DFT results

Task: estimate the HSE06 result for In1 Sn3 (100) (I4/mmm) (slab thickness = 9.3 Å).
Answer: E_vac − E_F 4.0 eV

Q: What does optB88-vdW give for Ca1 La1 Pt4 Sn2 (P-6m2)?
A: The average DOS within approximately ±0.4 eV of the Fermi level is 0.499 states/eV per atom.

Task: estimate the r2SCAN result for Ga6 Hf3 Ir2 Zr1 (R3m).
Answer: average DOS within approximately ±0.4 eV of the Fermi level 0.544 states/eV per atom and ΔE_mix vs. R-3m Hf2IrGa3 and R-3m Zr2IrGa3 0.633 meV atom⁻¹

Task: estimate the MGGAC result for a nanosheet of Bi1 Ge1 Sc1 Te4 (R3m) (1-layer) (remark: doubtful).
Answer: ionization potential (IP) 6.4 eV